Simulation summary

According to r²SCAN+rVV10, Ho4Zr3O12 in P-1 has a bulk modulus of 179 GPa.
According to hybrid DFT (HSE06), RbPaO3 in Pm-3m has a calculated least direct gap of 5.26 eV.